First-principles data

formula & symmetry & system & theory & remark & E$_{form}$ [eV] \\
\hline
trigonal barium disilicide & P-3m1, No. 164 & C$_\text{i}^{0}$, 27-atom cell, Si-rich & HSE06 & doubtful: it includes the strain energy of another functional's geometry & 2.6 \\
tetragonal Ru$_3$CoAl$_4$ & P4/mmm, No. 123 & Va$_\text{Al}^{0}$ (8-fold site), 32-atom cell, from the pure elements & PBEsol & - & 4.6 \\